Within r2SCAN+rVV10, InMe3 adsorbed on a free monolayer of WSe2 (undissociated, 0.66 molecules/nm²) is found to have a shortest bond length between an In atom of the adsorbate and an Se atom of the surface of 3.15 Å.